Ti3Cr2C2N3 (I4mm), on the lattice of Zr3Cr2C2N3 by MS1 → density of states within about 0.2 eV of the Fermi level 0.170 states/eV per atom, spin polarisation near the Fermi level -16.84 %, largest spin moment on one atom 2.897 μB